When a Sc$_{Al}$ center in 2H-aluminium nitride (charge state q = 0) is calculated with HSE, the on-site IFC of Sc (softest axis) is 19.0 eV/Å², the Sc self-force constant in the principal direction of intermediate stiffness is 24.6 eV/Å² and the on-site force constant of Sc along the stiffest direction is 24.6 eV/Å². When a Sc$_{Ga}$ center in zinc-blende gallium monoarsenide (charge state q = 0) is calculated with r²SCAN, the direction-independent on-site spring constant k of scandium is 10.2 eV/Å². When a Sc$_{Ga}$ center in rhombohedral IGZO (#160) (ordered host, defect in charge state 0) is calculated with HSE, the on-site IFC of Sc (softest axis) is 17.8 eV/Å², the Sc self-force constant in the principal direction of intermediate stiffness is 22.2 eV/Å² and the on-site force constant of Sc along the stiffest direction is 22.2 eV/Å². We ran r²SCAN on a Sc$_{C}$ center in cubic diamond (carbon) (defect charge of +1) (remark: rough, as its electronic state depends on the k-points) and found that its on-site IFC of Sc (softest axis) is 15.9 eV/Å², its Sc self-force constant in the principal direction of intermediate stiffness is 30.8 eV/Å² and its on-site force constant of Sc along the stiffest direction is 59.6 eV/Å². When a Sc$_{In}$ center in zinc-blende indium monoarsenide (#216) (charge state q = 0) is calculated with r²SCAN (remark: the host's gap nearly or wholly closes in this functional), the direction-independent on-site spring constant k of scandium is 8.8 eV/Å². When a Sc$_{Mg}$ center in B1 magnesium monoxide (defect charge of +1) is calculated with r²SCAN, the direction-independent on-site spring constant k of scandium is 20.6 eV/Å².